| Crystal | Space group | System | Method | Result |
|---|---|---|---|---|
| Ru2Al3 | I4/mmm | +1% uniaxial strain along [100] | r2SCAN meta-GGA | mean density of states in a window of roughly ±0.2 eV centred on EF 0.243 states/eV per atom; E_strain 1.115 meV atom⁻¹; axial stress under uniaxial loading (tensile positive) 2.689 GPa |
| MgCd3S2Te2 | Amm2 | - | r2SCAN meta-GGA | E_form -0.82 eV atom⁻¹ |